Simulation summary

* beta-tin elemental silicon(001) surface (I4₁/amd, #141), thickness t = 10.6 Å: DFT-PBEsol surface energy 0.99 J/m2; vs expt.: Si (Fd-3m): surface energy = 1.24 J/m² (single crystal, solid-vapour)
* trigonal CdMnTe₂ (P3̄m1, #164): PET-OMat-S (machine-learned potential) elastic constant C44 6.72 GPa
* rhombohedral Al₂NP(112̄0) surface (R3m, #160), thickness t = 6.9 Å: DFT-PBEsol (remark: doubtful: it includes the strain energy of another functional's geometry) surface energy 0.60 J/m2
* Ge5SiN8 (I-4), neutral Ge vacancy (site 1 of 2), 28-atom cell, from the pure elements: DFT-PBEsol defect formation energy 8.29 eV
* orthorhombic Al₃NbPt₂ (Pmc2₁, #26): DFT-PBE lattice constant a 4.153 Å, lattice constant b 8.291 Å, lattice constant c 5.469 Å
* orthorhombic ordered Hf₀.₅Zr₀.₅Si(010) surface (Pmc2₁, #26), thickness t = 10.6 Å: DFT-PBE density of states within about 0.2 eV of the Fermi level 0.656 states/eV per atom
* orthorhombic Co₂FeGaTi₂ (Cmcm, #63): SevenNet-0 (machine-learned potential) shear modulus (Hill average) 44.28 GPa, Young's modulus (Hill average) 121.6 GPa, highest zone-centre vibration of the computed cell 333.2 cm⁻¹, energy of mixing from Ti2Fe3Ga and Ti2Co3Ga in the P63/mmc structure -2.437 meV/atom, Poisson's ratio (Hill average) 0.373, longitudinal speed of sound in a polycrystal 5.495 km/s
* orthorhombic Hf₂N₅NbTi₂ (Imm2, #44), neutral v_Hf (site 1 of 2), 50 atoms per supercell, pure elements as reference: DFT-PBEsol (remark: doubtful) defect formation energy 2.72 eV
* HfTiO4 (P-421m), (100) surface, 4.7 Å film: DFT (LDA) electron affinity 4.47 eV
* trigonal ordered Sn₀.₂₅Si₀.₇₅C (P3m1, #156): DFT-PBE volume 11.9 Å³/atom
* trigonal AlIn₂NP₂ (P3m1, #156): PET-OMat-S (machine-learned potential) volume 21.0 Å³/atom
* trigonal As₅In₆P (P3m1, #156), C_As (site 2 of 5), 1 out of 20: r²SCAN+D3(BJ)-ATM substitution energy 3.44 eV